antiperovskite Er$_{3}$AlC was studied in r²SCAN, where its zz component of the Al electric-field-gradient tensor in its principal axis system equals 0.00 ×10²¹ V/m² and its zz component of the C electric-field-gradient tensor in its principal axis system equals 0.00 ×10²¹ V/m². Within r²SCAN, La$_{6}$NiRh$_{2}$ (space group P2$_{1}$/c) is found to have a zz component of the Ni electric-field-gradient tensor in its principal axis system of 5.09 ×10²¹ V/m², an EFG asymmetry (Ni) of 0.38, a Ni NQCC (absolute value) of 19.9 MHz, a highest Ni NQR frequency of 10.2 MHz, a zz component of the Rh electric-field-gradient tensor in its principal axis system of -11.5 ×10²¹ V/m² and an EFG asymmetry (Rh) of 0.15. Within r²SCAN+rVV10, NaCdPSe4 (space group I-4) is found to have a zz component of the P electric-field-gradient tensor in its principal axis system of 0.34 ×10²¹ V/m², an EFG asymmetry (P) of 0.00, a zz component of the Se electric-field-gradient tensor in its principal axis system of 46.0 ×10²¹ V/m² and an EFG asymmetry (Se) of 0.36. Within r²SCAN, Eu$_{3}$Zn$_{2}$Sb$_{3}$O$_{14}$ (space group R$\bar{3}$m) is found to have a zz component of the Sb electric-field-gradient tensor in its principal axis system of -14.7 ×10²¹ V/m², an EFG asymmetry (Sb) of 0.09, a Sb NQCC (absolute value) of 193 MHz and a highest Sb NQR frequency of 57.9 MHz. Within r²SCAN, La2Pd2In (space group P4/mbm) is found to have a zz component of the La electric-field-gradient tensor in its principal axis system of -2.20 ×10²¹ V/m², an EFG asymmetry (La) of 0.37, a La NQCC (absolute value) of 11.0 MHz, a highest La NQR frequency of 2.32 MHz, a zz component of the Pd electric-field-gradient tensor in its principal axis system of 12.0 ×10²¹ V/m² and an EFG asymmetry (Pd) of 0.58. BaBi$_{3}$Sb (space group P$\bar{1}$) was studied in r²SCAN+rVV10, where its zz component of the Ba electric-field-gradient tensor in its principal axis system equals -5.33 ×10²¹ V/m², its EFG asymmetry (Ba) equals 0.75, its Ba NQCC (absolute value) equals 30.4 MHz, its highest Ba NQR frequency equals 16.6 MHz, its zz component of the Sb electric-field-gradient tensor in its principal axis system equals -38.6 ×10²¹ V/m² and its EFG asymmetry (Sb) equals 0.35. Within r²SCAN+rVV10, LiTaCl6 (space group P-31m) is found to have a zz component of the Li electric-field-gradient tensor in its principal axis system of 0.05 ×10²¹ V/m², an EFG asymmetry (Li) of 0.00, a Li NQCC (absolute value) of 0.048 MHz, a highest Li NQR frequency of 0.024 MHz, a zz component of the Ta electric-field-gradient tensor in its principal axis system of -3.25 ×10²¹ V/m² and an EFG asymmetry (Ta) of 0.00. K$_{3}$CoCl$_{5}$ (space group I4/mcm) was studied in r²SCAN+U+rVV10, where its zz component of the Co electric-field-gradient tensor in its principal axis system equals -1.96 ×10²¹ V/m², its EFG asymmetry (Co) equals 0.00, its Co NQCC (absolute value) equals 19.9 MHz and its highest Co NQR frequency equals 4.27 MHz. Within r²SCAN, Cr2FeB2 (space group P4/mbm) is found to have a zz component of the B electric-field-gradient tensor in its principal axis system of 0.07 ×10²¹ V/m², an EFG asymmetry (B) of 0.11, a B NQCC (absolute value) of 0.073 MHz and a highest B NQR frequency of 0.036 MHz. Within r²SCAN+rVV10, K$_{2}$BiGaI$_{6}$ (space group R3) is found to have a zz component of the Bi electric-field-gradient tensor in its principal axis system of 0.79 ×10²¹ V/m², an EFG asymmetry (Bi) of 0.00, a Bi NQCC (absolute value) of 8.02 MHz, a highest Bi NQR frequency of 1.34 MHz, a zz component of the Ga electric-field-gradient tensor in its principal axis system of 0.39 ×10²¹ V/m² and an EFG asymmetry (Ga) of 0.00. Within r²SCAN+rVV10, Cs$_{3}$Ce$_{2}$BiTe$_{6}$ (space group C2/m) is found to have a zz component of the Bi electric-field-gradient tensor in its principal axis system of -8.35 ×10²¹ V/m², an EFG asymmetry (Bi) of 0.04, a Bi NQCC (absolute value) of 85.2 MHz and a highest Bi NQR frequency of 14.2 MHz. PbCl3F4 (space group P-1) was studied in r²SCAN+rVV10, where its zz component of the Pb electric-field-gradient tensor in its principal axis system equals -28.2 ×10²¹ V/m² and its EFG asymmetry (Pb) equals 0.25. Within r²SCAN+rVV10, CaBi (space group P63/mmc) is found to have a zz component of the Ca electric-field-gradient tensor in its principal axis system of -0.47 ×10²¹ V/m², an EFG asymmetry (Ca) of 0.00, a Ca NQCC (absolute value) of 0.462 MHz, a highest Ca NQR frequency of 0.099 MHz, a zz component of the Bi electric-field-gradient tensor in its principal axis system of 96.5 ×10²¹ V/m² and an EFG asymmetry (Bi) of 0.00. Within r²SCAN, V$_{5}$Mo$_{4}$Co (space group P4/mmm) is found to have a zz component of the Co electric-field-gradient tensor in its principal axis system of -3.12 ×10²¹ V/m², an EFG asymmetry (Co) of 0.00, a Co NQCC (absolute value) of 31.6 MHz and a highest Co NQR frequency of 6.78 MHz. BaMgAgGa$_{2}$ (space group Imm2) was studied in r²SCAN, where its zz component of the Ba electric-field-gradient tensor in its principal axis system equals 5.17 ×10²¹ V/m², its EFG asymmetry (Ba) equals 0.63, its Ba NQCC (absolute value) equals 29.5 MHz, its highest Ba NQR frequency equals 15.7 MHz, its zz component of the Mg electric-field-gradient tensor in its principal axis system equals 0.63 ×10²¹ V/m² and its EFG asymmetry (Mg) equals 0.51. Within r²SCAN, Na$_{2}$YCuF$_{8}$ (space group P$\bar{1}$) is found to have a zz component of the Cu electric-field-gradient tensor in its principal axis system of -23.6 ×10²¹ V/m², an EFG asymmetry (Cu) of 0.03, a Cu NQCC (absolute value) of 125 MHz and a highest Cu NQR frequency of 62.7 MHz. Within r²SCAN+rVV10, CsInSb (space group C2/m) is found to have a zz component of the Cs electric-field-gradient tensor in its principal axis system of -0.33 ×10²¹ V/m², an EFG asymmetry (Cs) of 0.36, a Cs NQCC (absolute value) of 0.028 MHz, a highest Cs NQR frequency of 0.006 MHz, a zz component of the In electric-field-gradient tensor in its principal axis system of -3.91 ×10²¹ V/m² and an EFG asymmetry (In) of 1. Within r²SCAN, Ca$_{2}$NiIr$_{3}$Ga$_{4}$ (space group P$\bar{4}$m2) is found to have a zz component of the Ca electric-field-gradient tensor in its principal axis system of 1.26 ×10²¹ V/m², an EFG asymmetry (Ca) of 0.54, a Ca NQCC (absolute value) of 1.24 MHz, a highest Ca NQR frequency of 0.258 MHz, a zz component of the Ni electric-field-gradient tensor in its principal axis system of 1.10 ×10²¹ V/m² and an EFG asymmetry (Ni) of 0.00. CaIr$_{2}$Zn$_{5}$ (space group Immm) was studied in r²SCAN, where its zz component of the Ca electric-field-gradient tensor in its principal axis system equals 4.57 ×10²¹ V/m², its EFG asymmetry (Ca) equals 0.13, its Ca NQCC (absolute value) equals 4.51 MHz and its highest Ca NQR frequency equals 0.964 MHz. FeIr$_{3}$Al$_{4}$ (space group I4/mmm) was studied in r²SCAN, where its zz component of the Fe electric-field-gradient tensor in its principal axis system equals 0.63 ×10²¹ V/m², its EFG asymmetry (Fe) equals 0.00, its zz component of the Al electric-field-gradient tensor in its principal axis system equals 0.25 ×10²¹ V/m², its EFG asymmetry (Al) equals 0.95, its Al NQCC (absolute value) equals 0.892 MHz and its highest Al NQR frequency equals 0.238 MHz. Mn$_{5}$(AsO$_{4}$)$_{3}$Cl (space group P6$_{3}$/m) was studied in r²SCAN+U, where its zz component of the As electric-field-gradient tensor in its principal axis system equals -3.16 ×10²¹ V/m², its EFG asymmetry (As) equals 0.73, its As NQCC (absolute value) equals 23.8 MHz, its highest As NQR frequency equals 12.9 MHz, its zz component of the Cl electric-field-gradient tensor in its principal axis system equals -12.7 ×10²¹ V/m² and its EFG asymmetry (Cl) equals 0.00. Within r²SCAN, Nb$_{3}$O$_{7}$F (space group Cm) is found to have a zz component of the F electric-field-gradient tensor in its principal axis system of 13.5 ×10²¹ V/m² and an EFG asymmetry (F) of 0.19. Ti$_{2}$S$_{3}$ (space group R$\bar{3}$) was studied in r²SCAN, where its zz component of the S electric-field-gradient tensor in its principal axis system equals 1.37 ×10²¹ V/m², its EFG asymmetry (S) equals 0.74, its S NQCC (absolute value) equals 2.30 MHz and its highest S NQR frequency equals 1.25 MHz. Zr$_{2}$SiAsS$_{2}$ (space group P$\bar{4}$m2) was studied in r²SCAN, where its zz component of the As electric-field-gradient tensor in its principal axis system equals -14.2 ×10²¹ V/m², its EFG asymmetry (As) equals 0.00, its As NQCC (absolute value) equals 107 MHz, its highest As NQR frequency equals 53.4 MHz, its zz component of the S electric-field-gradient tensor in its principal axis system equals -2.34 ×10²¹ V/m² and its EFG asymmetry (S) equals 0.21.